Computed values

transition-state theory on r²SCAN+rVV10 run on amorphous ZrSiO4 network, one N2 molecule, at one cell's bottleneck, in a ring of 3 Zr, 4 Si and 7 O atoms, centred 1.59 Å from the nearest atom of the undisturbed glass, closest contact N to O 2.41 Å (remark: not checked against measurements; a learned potential made the glass; uncertain by an order of magnitude or more; a real film may be far more permeable) finished: log10 permeability coefficient (mol m⁻¹ s⁻¹ Pa⁻¹) for that cell at 25 °C, dilute gas = -59.8, log10 permeability coefficient (mol m⁻¹ s⁻¹ Pa⁻¹) for that cell at 200 °C, dilute gas = -43.4, log10 permeability coefficient (mol m⁻¹ s⁻¹ Pa⁻¹) for that cell at 400 °C, dilute gas = -35.0, log10 permeability coefficient (mol m⁻¹ s⁻¹ Pa⁻¹) for that cell at 900 °C, dilute gas = -26.5
transition-state theory on r²SCAN+rVV10 run on amorphous GeO2, one N2 molecule, at one cell's bottleneck, in a ring of 7 Ge and 7 O atoms, centred 2.2 Å from the nearest atom of the undisturbed glass, closest contact N to O 2.55 Å (remark: not checked against measurements; a learned potential made the glass; uncertain by an order of magnitude or more; a real film may be far more permeable) finished: log10 permeability coefficient (mol m⁻¹ s⁻¹ Pa⁻¹) for that cell at 25 °C, dilute gas = -26.7, log10 permeability coefficient (mol m⁻¹ s⁻¹ Pa⁻¹) for that cell at 200 °C, dilute gas = -22.4, log10 permeability coefficient (mol m⁻¹ s⁻¹ Pa⁻¹) for that cell at 400 °C, dilute gas = -20.2
transition-state theory on r²SCAN on r²SCAN+rVV10 geometries run on amorphous Sc2O3 network, one Kr atom (remark: not checked against measurements; a learned potential made the glass; uncertain by an order of magnitude or more; a real film may be far more permeable; in some cells a lower path may be missing, or counted from a lower form of the glass, or one of the path's saddles is unconfirmed, so the barrier may be too low) finished: log10 of the permeation coefficient in mol/(m·s·Pa) (low-pressure limit, 25 °C, median of 5 cells) = -120.4, log10 of the permeation coefficient in mol/(m·s·Pa) (low-pressure limit, 200 °C, median of 5 cells) = -81.1, log10 of the permeation coefficient in mol/(m·s·Pa) (low-pressure limit, 400 °C, median of 5 cells) = -61.3
transition-state theory on r²SCAN+rVV10 run on amorphous GeSe2 network, one N2 molecule, at one cell's bottleneck, in a ring of 10 Ge and 10 Se atoms, centred 2.47 Å from the nearest atom of the undisturbed glass, closest contact N to Se 2.96 Å (remark: not checked against measurements; a learned potential made the glass; the top is approximate, as no saddle converged; uncertain by an order of magnitude or more; a real film may be far more permeable) finished: log10 permeability coefficient (mol m⁻¹ s⁻¹ Pa⁻¹) for that cell at 25 °C, dilute gas = -22.9, log10 permeability coefficient (mol m⁻¹ s⁻¹ Pa⁻¹) for that cell at 200 °C, dilute gas = -19.8, log10 permeability coefficient (mol m⁻¹ s⁻¹ Pa⁻¹) for that cell at 400 °C, dilute gas = -18.1
transition-state theory on PBE0-D3(BJ) on r²SCAN+rVV10 geometries run on Si44O66 model of amorphous SiOₓ with x = 1.5, one Ar atom (remark: not checked against measurements; the glass is a bond-switching model; uncertain by an order of magnitude or more; a real film may be far more permeable; in some cells the top is approximate, as no saddle converged) finished: log10 of the permeation coefficient in mol/(m·s·Pa) (low-pressure limit, 25 °C, median of 5 cells) = -38.2, log10 of the permeation coefficient in mol/(m·s·Pa) (low-pressure limit, 200 °C, median of 5 cells) = -29.4, log10 of the permeation coefficient in mol/(m·s·Pa) (low-pressure limit, 400 °C, median of 5 cells) = -24.9, log10 of the permeation coefficient in mol/(m·s·Pa) (low-pressure limit, 900 °C, median of 5 cells) = -20.3
transition-state theory on r²SCAN+rVV10 run on amorphous Y2Si2O7 network, one He atom, at one cell's bottleneck, in a ring of 3 Y, 1 Si and 4 O atoms, centred 1.77 Å from the nearest atom of the undisturbed glass, closest contact He to O 2.12 Å (remark: not checked against measurements; a learned potential made the glass; bonds of the glass change; uncertain by an order of magnitude or more; a real film may be far more permeable) finished: log10 permeability coefficient (mol m⁻¹ s⁻¹ Pa⁻¹) for that cell at 25 °C, dilute gas = -30.3, log10 permeability coefficient (mol m⁻¹ s⁻¹ Pa⁻¹) for that cell at 200 °C, dilute gas = -24.1, log10 permeability coefficient (mol m⁻¹ s⁻¹ Pa⁻¹) for that cell at 400 °C, dilute gas = -20.9, log10 permeability coefficient (mol m⁻¹ s⁻¹ Pa⁻¹) for that cell at 900 °C, dilute gas = -17.7
transition-state theory on r²SCAN on r²SCAN+rVV10 geometries run on amorphous GeSe, one Ar atom (remark: not checked against measurements; a learned potential made the glass; uncertain by an order of magnitude or more; a real film may be far more permeable; in some cells the top is approximate, as no saddle converged, or what the saddle joins is unconfirmed, or the barrier is only a lower bound for its path, or a lower path may be missing) finished: log10 of the permeation coefficient in mol/(m·s·Pa) (low-pressure limit, 25 °C, median of 5 cells) = -44.1, log10 of the permeation coefficient in mol/(m·s·Pa) (low-pressure limit, 200 °C, median of 5 cells) = -32.9, log10 of the permeation coefficient in mol/(m·s·Pa) (low-pressure limit, 400 °C, median of 5 cells) = -27.2
transition-state theory on rev-vdW-DF2 on r²SCAN+rVV10 geometries run on amorphous InGaZnO4 network, one Ne atom (remark: not checked against measurements; a learned potential made the glass; uncertain by an order of magnitude or more; a real film may be far more permeable; in some cells a lower path may be missing, or the top is approximate, as no saddle converged) finished: log10 of the permeation coefficient in mol/(m·s·Pa) (low-pressure limit, 25 °C, median of 5 cells) = -58.6, log10 of the permeation coefficient in mol/(m·s·Pa) (low-pressure limit, 200 °C, median of 5 cells) = -42.2, log10 of the permeation coefficient in mol/(m·s·Pa) (low-pressure limit, 400 °C, median of 5 cells) = -33.8
transition-state theory on PBE0-D3(BJ) on r²SCAN+rVV10 geometries run on amorphous Si52N56H16 (a model of Si-rich SiN:H at 13 at.% H concentration), one NH3 molecule (remark: not checked against measurements; the glass is a bond-switching model; for the intact gas, which may also react with the glass; uncertain by an order of magnitude or more; a real film may be far more permeable; in some cells the gas only turns or shifts at the saddle, or a lower path may be missing, or the gas reacts beyond the saddle, or one of the path's saddles is unconfirmed, so the barrier may be too low) finished: log10 of the permeation coefficient in mol/(m·s·Pa) (low-pressure limit, 200 °C, median of 5 cells) = -48.3, log10 of the permeation coefficient in mol/(m·s·Pa) (low-pressure limit, 400 °C, median of 5 cells) = -38.8
transition-state theory on r²SCAN+rVV10 run on amorphous Y2O3 network, one N2 molecule, at one cell's bottleneck, in a ring of 4 Y and 4 O atoms, centred 1.6 Å from the nearest atom of the undisturbed glass, closest contact N to O 2.19 Å (remark: not checked against measurements; a learned potential made the glass; bonds of the glass change; the gas is partly an ion, which semilocal DFT favours; a lower path may be missing; uncertain by an order of magnitude or more; a real film may be far more permeable) finished: log10 permeability coefficient (mol m⁻¹ s⁻¹ Pa⁻¹) for that cell at 25 °C, dilute gas = -72.7, log10 permeability coefficient (mol m⁻¹ s⁻¹ Pa⁻¹) for that cell at 200 °C, dilute gas = -51.7, log10 permeability coefficient (mol m⁻¹ s⁻¹ Pa⁻¹) for that cell at 400 °C, dilute gas = -41.0
transition-state theory on PBE0-D3(BJ) on r²SCAN+rVV10 geometries run on amorphous TiSi2O6, one Cl2 molecule (remark: not checked against measurements; a learned potential made the glass; for the intact gas, which may also react with the glass; uncertain by an order of magnitude or more; a real film may be far more permeable; in some cells counted from a lower form of the glass, or a lower path may be missing) finished: log10 of the permeation coefficient in mol/(m·s·Pa) (low-pressure limit, 200 °C, median of 5 cells) = -37.1, log10 of the permeation coefficient in mol/(m·s·Pa) (low-pressure limit, 400 °C, median of 5 cells) = -30.9, log10 of the permeation coefficient in mol/(m·s·Pa) (low-pressure limit, 900 °C, median of 5 cells) = -24.5